Simulation summary

Compound, Case, Functional, Kinetic energy of SiCl along the surface normal at t = 119.84 fs [eV], Kinetic energy of SiCl along the surface normal at t = 157.23 fs [eV]
Cl-modified Si(100) (3.4 Cl atoms/nm² added to the clean p(2×2) buckled-dimer surface), "recoil ejection of SiCl from the surface, SiCl with 3 Si-Si bonds to the surface given 9.252 eV of translational energy straight out along the normal, its Si starting 1.94 Å under the highest atom, single run in a 1.18 nm² cell at 0 K", r²SCAN molecular dynamics, 0.80, 0.61